PBE+D3 predicts that 14H-SiC [P3m1, trigonal] (-0.75% biaxial strain in the (10-10) plane) has a theoretical min. direct gap of 2.886 eV. When unstrained SiC (3C, F-43m) is measured, the smallest direct gap is 5.8 eV (X5v-X1c critical point transition, assigned with band calculation, reflectivity).

HSE06@PBE gives BiSbS3 [C2, monoclinic] (+3% biaxial strain in the (001) plane, other dimensions held) a theoretical min. direct gap of 1.945 eV.

PBEsol gives Sr3HfTiO7 [I4mm] (+1.5% uniaxial strain along [001]) a theoretical min. direct gap of 2.107 eV.

GW (G0W0 from PBE) gives HgZnS2 [P3m1, trigonal] (-3.6% biaxial strain in the (0001) plane) a theoretical min. direct gap of 0.931 eV.

RPBE gives HfZrO4 [P-4m2, tetragonal] a theoretical min. direct gap of 4.329 eV.

HSE06 predicts that Zn5S2Se2Te [I-4m2, tetragonal] has a theoretical min. direct gap of 2.049 eV.

PBE predicts that Sn2SSe3 [P-3m1, trigonal] (+2% uniaxial strain along [1-100]) has a theoretical min. direct gap of 0.786 eV.

HSE06@PBE gives NaH [Fm-3m, cubic] a theoretical min. direct gap of 5.811 eV.

PBEsol gives BaSrF4 [P4/nmm, tetragonal] (+1% biaxial strain in the (001) plane, other dimensions held) a theoretical min. direct gap of 6.713 eV.

PBE+D3 gives Ga2PAs [R3m] a theoretical min. direct gap of 0.851 eV. In experiments on GaP0.5As0.5 (alloy, F-43m), the smallest direct gap is 2.04 eV (polycrystal, 1e+17 carriers per cm³, 300 K, electroreflectance).

MS2 predicts that YAlO3 [I4/mcm] has a theoretical min. direct gap of 4.033 eV.

PW91 predicts that KNbSe2 [P63/mmc, hexagonal] (-3% biaxial strain in the (0001) plane) has a theoretical min. direct gap of 1.295 eV.

GW (G0W0 from PBE) gives 1T-SnSe2 [P-3m1, trigonal] (-1.5% uniaxial strain along [1-100]) a theoretical min. direct gap of 1.469 eV. In the lab, unstrained SnSe2 (CdI2 type, P-3m1) shows a smallest direct gap of 1.62 eV (single crystal, 300 K, forbidden direct transitions, optical absorption edge).

PBE gives MgZrCSe [P3m1, trigonal] a theoretical min. direct gap of 1.170 eV.

HSEsol predicts that Ba3TiO5 [I4/mcm, tetragonal] has a theoretical min. direct gap of 4.079 eV.

rev-vdW-DF2 predicts that a 2D sheet of SnGeSb4Te8 has a theoretical min. direct gap of 0.799 eV.